DFT results

crystal & space group & case & lab value & functional & remark & result \\
\hline
ZnLi & - & slab model of the (001) surface, t ≈ 7 Å, outermost Li atoms replaced with Cd & - & WC & doubtful & DOS near E_F (about ±0.2 eV) 0.311 states/eV per atom \\
4H-Ge & P63/mmc & (0001) surface, 13.3 Å film, hydrogen-capped & - & PBE & - & distance between the slab's top and bottom atomic planes, not counting H 10.71 Å; smallest separation between two non-hydrogen atoms 2.479 Å \\
rock-salt TiC & Fm-3m & Hf substituting for Ti, 1 in 16 & - & r2SCAN & - & DOS near E_F (about ±0.4 eV) 0.134 states/eV per atom \\
rhombohedral AgCoAs₄ & R3̄m & As-site Ge (Ge_As) (10-fold site), 25% Ge-doped & - & PBEsol & - & DOS near E_F (about ±0.4 eV) 0.489 states/eV per atom \\
Hg2Zn3SeTe4 & Imm2 & (010) surface, 8.7 Å film & - & LDA & - & surface energy 0.3 J m-2 \\
orthorhombic aluminum orthoniobate(010) surface & Cmmm & d_slab = 13.2 Å & - & PBE & - & EA 5.4 eV \\
Ga5P2As3 & R3m & (11-20) surface, 3.9 Å film & - & PBEsol & - & E_vac − E_VBM 5.4 eV \\
stishovite (SiO2) & P42/mnm & - & formation enthalpy -874.4 kJ/mol (stishovite, 298 K) & PBEsol & doubtful: it includes the strain energy of another functional's geometry & formation enthalpy -2.8 eV/atom \\
cubic cesium cadmium trichloride & Pm3̄m & - & - & LDA & - & incompressibility 44 GPa \\
monoclinic diarsenic triselenide & C2/m & 2D sheet, 1L nanosheet & - & LDA & - & EA 4.4 eV \\
Cd2HgZn2S5 & R3m & (11-20) surface, 6.1 Å film & - & PBE & - & average distance from each atom to its closest neighbor 2.408 Å; vertical distance between the film's topmost and bottommost nuclei 4.629 Å; smallest interatomic separation 2.275 Å \\
Ga₆Te₃SeS₂ & - & neutral Ga-site vacancy (V_Ga) (next to 1 Ga and 3 Te) in a sheet, 36-atom simulation cell, with respect to the elemental phases & - & PW91 & doubtful: it includes the strain energy of another functional's geometry & formation enthalpy 1.1 eV \\
monoclinic PtSnS₂Se₂ & Pm & - & - & SevenNet-l3i5+D3(BJ) (machine-learned potential) & - & incompressibility 44 GPa \\
CoNiAl2 & P4/mmm & neutral Al vacancy, 32-atom cell & - & PBE & - & DOS near E_F (about ±0.4 eV) 0.529 states/eV per atom; electron spin polarization in an energy window around E_F 11.07 %; total magnetic moment per cell 2.554 Bohr magnetons; maximum local spin moment 0.323 Bohr magnetons \\
NbS2Cl2 & C2/m & - & - & PET-MAD-S 1.6+D3(BJ) (machine-learned potential) & - & formation enthalpy -1.3 eV/atom \\
rhombohedral AlInPSb & R3m & - & - & RPBE & - & calculated band gap E_g 0.0 eV \\
trigonal barium metaantimonate(112̄0) surface & P3̄1m & d_slab = 10.8 Å & - & r2SCAN & - & surface energy 1.2 J m-2 \\
MoSeTe & R3m & - & - & PBE+D3(BJ) & - & volume 22 Å^3/atom \\
MgS & P63mc & neutral Mg vacancy (site 1 of 2), 32-atom cell & - & PBEsol & - & average outward movement of the atoms coordinating the defect site 0.191 Å; maximum change in position of a host atom 0.335 Å \\
monoclinic NiCo₂Ir & P2₁/m & - & - & PBE & - & formation enthalpy 0.0 eV/atom \\
rhombohedral ordered In₀.₅Al₁.₅O₃ & R3 & In-site Zn (Zn_In), substituted fraction x = 1/4 & - & PET-OMat-S+D3(BJ) (machine-learned potential) & - & substitution energy 1.1 eV \\
SnPb3SSe2Te & Pmmm & - & - & LDA & doubtful & G_H 32.23 GPa; E_VRH 81.47 GPa; polycrystalline Poisson's ratio ν (Hill average) 0.264; longitudinal sound speed in the polycrystalline material 3.529 km s⁻¹; transverse wave speed c_T in a polycrystalline solid 1.998 km s⁻¹; Θ_D (elastic) 220.0 K \\
rhombohedral ordered W₀.₅Mo₀.₅S₂ & R3m & - & - & PBE+D3(BJ) & - & a-axis lattice constant 3.154 Å; unit cell dimension c 36.05 Å \\
triclinic MoWTe₂SSe & P1 & neutral Mo-on-W antisite defect (Mo_W) (site 2 of 2), periodic cell with 24 atoms & - & PBE0@PBE & - & calculated largest energy gap near the Fermi level 1.808 eV; calculated ε(lowest unoccupied) − ε(highest occupied) 1.808 eV \\